| Compound | Space group | Method | Remark | Energy of mixing from Ta3Ni and V3Ni in the Pm-3n structure [meV/atom] |
|---|---|---|---|---|
| Ni2VTa5 | P-4m2 | DFT-HSE06 | doubtful: it includes the strain energy of another functional's geometry | 23.40 |